Simulation summary

DFT-HSE06 run on vacant O site near the boundary between non-crystalline Al2O3 and non-crystalline SiO2, depth 0.5 Å from interface 2 into amorphous Al2O3, site bonded to 3 Al, EF at VBM(a-Al2O3), relative to gas-phase O2 molecules (remark: one site in one model; not checked against measurements) finished: formation energy, charge state 0 = 5.78 eV
optB88-vdW//rev-vdW-DF2 run on COH/Ir(211) (remark: the same calculation in rev-vdW-DF2 missed its lab check) finished: formation energy taking CH4(g), H2O(g) and H2(g) as reference states = 0.70 eV
rev-vdW-DF2 run on C2H5 adsorbed on the CN-precovered (4.3 nm⁻²), Al/Ni-terminated NiAl(110) surface, slab area 0.94 × 10⁻¹⁴ cm² per cell (remark: this method missed its lab check on clean surfaces; the search may have missed a lower arrangement of the layer) finished: formation energy relative to CH4(g) and H2(g) = 1.38 eV, weakening of adsorption relative to the clean surface (positive if weaker) = -0.12 eV
rev-vdW-DF2 run on CH2N* on Si-terminated TiSi2(021) (C49 phase, cell with a < c < b) (remark: this method missed its lab check) finished: formation energy taking CH4(g), NH3(g) and H2(g) as reference states = 0.62 eV
DFT-r2SCAN run on N on O's site in amorphous InGaZnO4 of low density (5.53 g/cm³), at an O site originally bonded to Zn at 1.96 Å, In at 2.05 Å, In at 2.07 Å, Fermi level at the conduction band minimum, against ½N2 and ½O2 (remark: a learned potential made the glass; not checked against measurements, and a related check on crystals missed; one site in one model) finished: formation energy of the defect in the -1 charge state = 4.00 eV
rev-vdW-DF2 run on Co(cyclo[CCHCHCHCH])(CO)2 adsorbed on Si-terminated CoSi2(111) (remark: this method missed its lab check; some starts fell apart, so it may be short-lived) finished: E_form using solid Co and CH4, H2O and H2 gases as references = 8.76 eV
RPBE//rev-vdW-DF2 run on AlBrCl3 adsorbed on Al/Sc-terminated Al3Sc(111) (remark: the same calculation in rev-vdW-DF2 missed its lab check) finished: E_form using solid Al and HBr, HCl and H2 gases as references = -4.70 eV
rev-vdW-DF2 run on SiClOC(CH3)(CHC(CH3)(O)) adsorbed on Si-terminated NiSi2(111) (remark: this method missed its lab check) finished: formation energy referenced to gas-phase CH4, H2O, SiH4, HCl and H2 = 2.40 eV
DFT-HSE06 run on fluorine incorporated in place of oxygen in an amorphous In-Ga-O network (In-to-Ga ratio of 2 to 1), mean of 4 sites, defect anion surrounded by 2 In and 1 Ga, Fermi energy at the conduction band edge, with respect to 1/2 F2 and 1/2 O2 (remark: a learned potential made the glass; not checked against measurements; some of its traps are shallow in r2SCAN, and may ionise in a larger cell) finished: formation energy of the defect in the -1 charge state = 1.26 eV
DFT-HSE06 run on fluorine incorporated in place of oxygen in an amorphous In-Zn-O network (In-to-Zn ratio of 1 to 5), former O site (originally 3 × Zn at 1.96/1.98/2.00 Å, 1 × In at 2.23 Å), EF at CB edge, vs. 1/2 F2 and 1/2 O2 (remark: a learned potential made the glass; not checked against measurements; one site in one model; in a larger cell the conduction band may take its electrons) finished: formation energy of the defect in the -1 charge state = 1.23 eV
DD-PBE0 run on amorphous indium gallium zinc oxide (In:Ga:Zn = 1:2:1 in atomic ratio) with interstitial hydrogen, mean over sites, EF = E_CBM, vs. ½H2 (remark: a learned potential made the glass; not checked against measurements) finished: formation energy of the defect in the +1 charge state = -0.04 eV, energy of formation at charge -1, taking only the hydride form for charge -1 = 0.38 eV
r²SCAN+rVV10//rev-vdW-DF2 run on SiH2N(C(CH3)(NCH(CH3)2))(CH(CH3)2) adsorbed on Ni-terminated δ-Ni2Si(100) (axes b < a < c) (remark: the same calculation in rev-vdW-DF2 missed its lab check) finished: formation energy relative to CH4(g), NH3(g), SiH4(g) and H2(g) = 4.06 eV
rev-vdW-DF2 run on CF2C(O)O/Ru(0001) (remark: this method missed its lab check) finished: formation energy relative to H2O(g), CH4(g), HF(g) and H2(g) = 3.31 eV
rev-vdW-DF2 run on BHCl/Co(0001) (remark: this method missed its lab check) finished: formation energy taking BH3(g), HCl(g) and H2(g) as reference states = -2.49 eV
RPBE//rev-vdW-DF2 run on SiF3 on the (110) surface of molybdenum precovered with 14.3 silicon atoms per nm², slab area 1.12 × 10⁻¹⁴ cm² per cell (remark: the same calculation in rev-vdW-DF2 missed its lab check on clean surfaces) finished: formation energy taking HF(g), SiH4(g) and H2(g) as reference states = -3.46 eV, weakening of adsorption relative to the clean surface (positive if weaker) = 0.60 eV
rev-vdW-DF2 run on SiF3/Rh(211) (remark: this method missed its lab check) finished: formation energy taking HF(g), SiH4(g) and H2(g) as reference states = -5.03 eV
HISS run on near-interfacial H_i defect in an a-HfO2/a-InGaZn4O7 stack, 1.1 Å from interface 1 in a-InGaZn4O7, bonded to 1 O for q = +1 and to 1 Hf + 1 Zn for q = -1, EF at the VBM of a-InGaZn4O7, relative to H2 molecules (remark: one site in one model; not checked against measurements) finished: formation energy, charge state +1 = -3.58 eV, formation energy, charge state -1 = 4.11 eV
DFT-r2SCAN run on N vacancy near the pseudomorphic Al0.25Ga0.75N/GaN(0001) interface, 3.6 Å into the GaN from interface 2, the N face, (000-1), of GaN against Al0.25Ga0.75N, at a site bonded to 4 Ga, Fermi level at the VBM of GaN, against N2 molecules (remark: one site in one model; not checked against measurements) finished: formation energy, charge state +3 = 2.01 eV, formation energy, charge state +2 = 1.95 eV, formation energy, charge state +1 = 1.84 eV, formation energy, charge state 0 = 4.25 eV, formation energy, charge state -1 = 6.82 eV
DFT-HSE06 run on one added water molecule (whole or as two hydroxyls) in amorphous In-Zn oxide (In:Zn = 1:3), mean over sites beside voids, Fermi level at the conduction band minimum, against water vapour (remark: a learned potential made the glass; not checked against measurements, and a related check on crystals missed; without dispersion; the sites that gave a value needn't be typical) finished: formation energy (charge 0, as a whole molecule) = -0.27 eV
rev-vdW-DF2 run on Ta((CH3)3CNH)(NH) adsorbed on N-terminated ε-TaN(10-11) (remark: this method missed its lab check) finished: E_form using solid Ta and CH4, NH3 and H2 gases as references = -0.04 eV
r²SCAN+rVV10//rev-vdW-DF2 run on Ti(cyclo[CCHCHCHCH])(N(CH3)2)3 adsorbed on Al-terminated γ-TiAl(110) (remark: the same calculation in rev-vdW-DF2 missed its lab check; the slab's lower magnetic state isn't used) finished: E_form using solid Ti and CH4, NH3 and H2 gases as references = 9.71 eV
rev-vdW-DF2 run on CH3C(C)N(ads) on Al3Ta(110) with Al termination (remark: this method missed its lab check) finished: formation energy taking CH4(g), NH3(g) and H2(g) as reference states = 2.94 eV
DD-PBE0 run on chlorine incorporated in place of oxygen in an amorphous In-Ga-O network (In-to-Ga ratio of 1 to 2), average over sites, Fermi energy at the conduction band bottom, with respect to ½Cl2 and ½O2 (remark: a learned potential made the glass; not checked against measurements) finished: formation energy of the defect in the +1 charge state = 2.59 eV
r²SCAN+rVV10//rev-vdW-DF2 run on Cp adsorbed on Al/Ir-terminated IrAl(110) (remark: the same calculation in rev-vdW-DF2 missed its lab check) finished: formation energy relative to CH4(g) and H2(g) = 5.29 eV